Simulation summary

## gaseous Si2H3, name: disilenyl radical
binary-encounter-Bethe (BEB) theory on G0W0 levels//ωB97X-D3(BJ) results
remark: not checked against measurements
energy of the electron-impact ionisation cross-section maximum: 50 eV

## TaF5 adsorbed on Al-terminated Al3Ta(110) precovered with 3.6 CH3CH(CH2)CH3 per nm², 1.4 nm² cell
rev-vdW-DF2 results
remark: this method missed its lab check on clean surfaces; the layer rearranges into a higher form than its reference, and a lower one may exist; an adsorbed state may be short-lived
adsorption energy E_ads (negative = bound): -1.17 eV
change in adsorption energy relative to the clean surface (positive = weaker binding): 1.04 eV

## the reaction CHCHCHCHCH* → CHCHCCHCH* + H* on Rh(100)
rev-vdW-DF2 results
d(C–H) at the transition state for the bond being cleaved: 1.53 Å
abs(ν_imag) at the TS, rigid slab: 736 cm⁻¹
net atomic Bader charges summed over the adsorbate in the transition state: -0.54 e
zero-point energy contribution to the forward activation barrier: -0.10 eV

## clean anatase TiO2(101), Co atom (bonded to 7 C) of intact adsorbed CoCp(CO)2, adsorption density 0.86 nm⁻²
r2SCAN ΔSCF on r2SCAN+rVV10 geometries results
remark: not checked against measurements; less sure for a transition metal in a compound
ΔE_B(Co 2p3/2) w.r.t. Co bonded to 7 C in gas-phase CpCo(CO)2: -0.15 eV
initial-state part of the Co 2p3/2 shift (relative to Co bonded to 7 C in gaseous CoCp(CO)2): 0.96 eV
final-state (screening) part of the Co 2p3/2 shift (relative to Co bonded to 7 C in gaseous CoCp(CO)2): -1.11 eV